Computed values

cubic Y2O3 [Ia-3], Zr on Y's site next to interstitial O, charge 0, spin 1/2, on the Y site with 6 O at a mean 2.28 Å, about C1 symmetry, nucleus: Y with 7 O at 2.23 to 2.52 Å, 2.52 Å from the atom with the most spin
functional: r2SCAN on HSE06 geometries
remark: this charge is never the stable one; the isotropic part lacks core polarization
⁸⁹Y Fermi contact coupling a_iso: 0.48 MHz
⁸⁹Y dipolar hyperfine coupling constant T (A∥ = A_iso + 2T): -1.41 MHz